Calculated properties

gaseous Zn(Et)2, from the crystal with space group I41md, 2 formula units per primitive cell | rev-vdW-DF2 | electric dipole moment 0.17 D | mean distance between bonded zinc and carbon atoms 1.950 Å
oxidation of the Si–H bond in the SiGe cluster model Si(GeH$_{3}$)F$_{2}$–H by HO$_{2}$⁻ in water, 3 further explicit waters, etchant at 1 mol/L, multistep oxidation | ωB97M-V/SMD//B3LYP-D4 (remark: this method missed its lab check) | ΔG$_{RC}$ relative to isolated reactants (T = 25 °C) 14.5 kJ mol⁻¹ | Gibbs free energy change for forming the intermediate adduct from the separated reactants at 25 °C -50.0 kJ mol⁻¹ | relative Gibbs energy of the post-reaction complex (25 °C, separated reactants as zero) -501.2 kJ mol⁻¹
m-ZrO$_{2}$ (010) slab in vacuum (P21/c, 7 cation layers), bare | r2SCAN+rVV10 (remark: not checked against measurements) | mean surface M–(μ_2-O) bond distance 1.99 Å | average Bader charge on surface O atoms bonded to 2 cations -1.24 e | mean surface M–(μ_4-O) bond distance 2.24 Å | average Bader charge on surface O atoms bonded to 4 cations -1.38 e
the reaction CH3NH2* → CH2NH2* + H* on Si-terminated C54-TiSi2(111) | harmonic transition-state theory on rev-vdW-DF2 (remark: this method missed its lab check on barriers; the barrier may be too low, as DFT didn't follow the whole path) | log10 of the forward rate constant in s⁻¹ at 200 °C -0.6 | log10 of the forward rate constant in s⁻¹ at 300 °C 1.7 | log10 of the forward rate constant in s⁻¹ at 400 °C 3.2 | base-10 logarithm of the per-site reverse rate constant in s⁻¹ at 300 °C and unit coverages 3.1 | log10 of the reaction probability per incident gas molecule at 300 °C -8.5
single W adatom on free-standing pristine monolayer 1H-MoS$_{2}$ under 6% biaxial tensile strain | HSE06+rVV10 on r2SCAN+rVV10 geometries (remark: not checked against measurements; assumes that the spin changes freely) | penetration barrier through the sheet from the landing site 2.52 eV
the gas-phase reaction SiH3I → SiH2 + HI | ωB97M(2)//PBE0-D3(BJ) (remark: not checked against measurements; the saddle lies below the separated products) | ΔH‡_298K for a single step 286.0 kJ mol⁻¹
amorphous oxide with a metal composition of In:Ga:Zn = 1:1:2, Zn atom (bonded to 4 O; 3.85 Å from the defect) at an O vacancy holding two H (charge 0; as two H on metals; the missing O was bonded to 2 In and 2 Zn; nearest metals Zn at 2.1 Å, Zn at 2.2 Å, In at 2.2 Å, In at 2.5 Å and Zn at 3.5 Å) | LAK on r2SCAN geometries (remark: such values missed their lab check; a learned potential made the glass) | electric quadrupole interaction constant C_Q(⁶⁷Zn) 19.2 MHz
dissociative attachment process e + CClBrI$_{2}$ → I + CClBrI⁻ in the gas phase | B2GP-PLYP-D3(BJ)//ωB97X-D3(BJ) (remark: not checked against measurements) | thermodynamic threshold energy at 0 K -0.55 eV
Mg-doped polar orthorhombic HfO$_{2}$ (Pca2₁) with Mg on 3.12% of cation sites and charge-compensating vacancies on 1.56% of O sites, (111) film at -3% biaxial strain, one quasi-random Hf31MgO63 cell, lowest unconstrained path found for polarization reversal in 32 formula units | r2SCAN+rVV10 | transition-state volume per cation 32.07 Å3 | theoretical VBM–CBM gap (at the transition state) 4.26 eV
NH2 adsorbed on AlN(0001), with NH2 on three in four of the top Al atoms and NH3 on the rest, coverage 1.00 per nm², intact | ωB97M-V//r2SCAN+rVV10 (remark: not checked against measurements; the slab has an unscreened polarization field) | electronic adsorption energy ΔE$_{ads}$, exothermic negative -0.16 eV
amorphous oxide with a metal composition of In:Ga:Zn = 2:1:1, O atom (bonded to 2 In and 1 Ga; to 2 In, 1 Ga and 1 Zn without the defect; 3.66 Å from the defect) at an O vacancy (charge 0; the missing O was bonded to 1 In, 1 Ga and 1 Zn; nearest metals Zn at 1.5 Å, Ga at 1.7 Å, In at 2.1 Å, Ga at 2.9 Å and Zn at 3.5 Å) | DFT (r2SCAN) (remark: such values missed their lab check; a learned potential made the glass) | nuclear quadrupole coupling constant C_Q of ¹⁷O 4.59 MHz | asymmetry η$_{Q}$ of the quadrupole coupling tensor 0.56
aqueous half-reaction [VOF2(OH)(H2O)2] + e⁻ ⇌ [VOF2(OH)(H2O)]⁻ + H2O | ωB97M-V/C-PCM//B3LYP-D4 with no outer waters and a literature proton hydration energy (remark: the same calculation in ωB97M-V/SMD missed its lab check) | standard reduction potential vs. SHE 0.92 V
SrAg5 (P6/mmm), r2SCAN structure | PBEsol + Boltzmann transport with a constant mean free path (remark: the same calculation in r2SCAN missed its lab check) | low-field ordinary Hall constant at 295 K for a field applied along the a direction (positive if hole-like) -1.01 ×10⁻¹⁰ m³/C | initial slope dρ_H/dB of the ordinary Hall resistivity at 295 K for B ∥ c (negative if electron-like) -2.79 ×10⁻¹⁰ m³/C | ordinary ⟨R$_{H}$⟩ (295 K, B → 0, orientation average) -1.61 ×10⁻¹⁰ m³/C
clean TiN(100) surface with an adsorbed Ir_3 cluster, unreacted with the surface | DFT-PBEsol (remark: the same calculation in r2SCAN+rVV10 missed its lab check) | energy of the heaped or upright form less the flat-lying form -0.08 eV
GaAs (F-43m) at 6.25% Zn occupancy of the Ga site (1.4×10²¹ Zn atoms per cm³), periodic array of neutral dopants, at the undoped r2SCAN lattice, no spin-orbit coupling | TASK on r2SCAN geometries (remark: the same calculation in HSE06 missed its lab check) | absorption-edge blueshift 0.616 eV | hole Drude effective mass 0.430 m_e | unscreened plasma frequency 2.10 eV
gaseous GaMeI2, name: diiodo(methyl)gallium | ωB97M-V//ωB97X-D3(BJ) | Ga 4p AO contribution to the excess-electron MO (optimized anion) 29 % | Ga 4s AO contribution to the excess-electron MO (optimized anion) 26 % | I 5p AO contribution to the excess-electron MO (optimized anion) 24 % | C 2p AO contribution to the excess-electron MO (optimized anion) 8 % | excess-electron MO fraction outside the free atoms' occupied AO shells (optimized anion) 8 % | RMS orbital radius of the additional electron in the relaxed negative ion 2.3 Å
the reaction SiBr2I* → SiBrI* + Br* on Si-terminated tetragonal WSi2(112) | harmonic transition-state theory on optB88-vdW//rev-vdW-DF2 (remark: the same calculation in rev-vdW-DF2 missed its lab check on barriers; the saddle is mainly another motion than the bond's breaking) | log10 of the forward rate constant in s⁻¹ at 200 °C 10.2 | log10 of the forward rate constant in s⁻¹ at 300 °C 10.5 | log10 of the forward rate constant in s⁻¹ at 400 °C 10.8 | base-10 logarithm of the per-site reverse rate constant in s⁻¹ at 300 °C and unit coverages 6.5
hydroxylated α-cristobalite SiO$_{2}$(101) (4.9 OH/nm², single silanols), etch step (*O)3Si(CF3) + H2O(g) → (*O)2Si(CF3)(OH) + *OH (H2O breaking the Si-O back bond), 1.63 nm² cell | HSE06-D3(BJ)//r2SCAN+rVV10 (remark: r2SCAN+rVV10 missed its lab check on barriers; a higher saddle may lie on the way) | ΔE‡ relative to the adsorbed reactants 1.52 eV | ΔE‡ measured from the separated reactants 0.98 eV | back-reaction barrier 0.94 eV
amorphous InGaZnO4, Zn atom (bonded to 4 O and 1 H; to 4 O without the defect; 1.82 Å from the defect) at interstitial H (charge -1; as H on metal; nearest metals Zn at 1.7 Å, Zn at 1.8 Å, Ga at 3.0 Å, Ga at 3.0 Å and Zn at 3.2 Å) | HSE06 on r2SCAN geometries (remark: such values missed their lab check; a learned potential made the glass; usually not the lowest form at this charge) | electric quadrupole interaction constant C_Q(⁶⁷Zn) 13.8 MHz
dissociative electron attachment to gas-phase AlCl3 yielding Cl⁻ and AlCl2 | PBE0-D3(BJ)//ωB97X-D3(BJ) (remark: not checked against measurements) | thermodynamic threshold energy at 0 K 1.29 eV
perovskite SrSnO3, (001) film at -1% biaxial strain, space group P21/m, pseudocubic axes a ≤ b | r2SCAN+rVV10 (remark: not checked against measurements) | cell parameter a 3.997 Å | length of lattice vector b 3.997 Å | c 4.073 Å | cell volume divided by the number of formula units 65.07 Å3 | mean interoctahedral B–X–B bond angle 157.8 °
interstitial O in a stack of amorphous Ta2O5 between TiN(001) electrodes with 5.2 more O per nm², 2.3 Å inside the electrode from interface 1, 8.6×10¹³ per cm² | hybrid DFT (HSE06) (remark: one site in one model; the defect moves or rebonds away from this site) | Bader charge on O -1.45 e
a C dangling bond (backed by three C, a C on a Si site of the top layer) with added OH near the interface of SiO2 on the polar faces of 4H-SiC (model 4), 1.1 Å into the 4H-SiC from interface 1, the Si face, (0001), of 4H-SiC against SiO2 | HISS (remark: one site in one model; shallow levels aren't counted; a lower structure may be missing) | most stable charge state from the VBM to the CBM of 4H-SiC 0.00 e
bare Cu(111) surface, reaction Ru(EtCp)(NC4H4) → C11H12NRu* + H* (by C-H scission; Ru(EtCp)(NC4H4) = (ethylcyclopentadienyl)(pyrrolyl)ruthenium), 0.88 nm² cell | r2SCAN+rVV10 (remark: this method missed its lab check on barriers; a lower, reacted state exists; crowded by its periodic images) | transition-state energy relative to the adsorbed state 1.58 eV